Simulation summary

formula, space group, theory, formation energy [eV per atom]
PbZnSe2, P3m1, DFT-LDA, -0.46